Simulation summary

Within r²SCAN+D3(BJ), zirconium-site titanium in 1T-zirconium(IV) telluride (doped with 25% titanium) is found to have an electronic DOS in a window of about ±0.4 eV centered on the Fermi energy of 0.312 states/eV per atom. A neutral hafnium-on-zinc antisite defect (site 3 of 4) in Hf1 Nb1 Zn8 Zr2 (Cm, monoclinic) (36-atom simulation cell) was studied in PBEsol, where its electronic DOS in a window of about ±0.4 eV centered on the Fermi energy equals 0.847 states/eV per atom.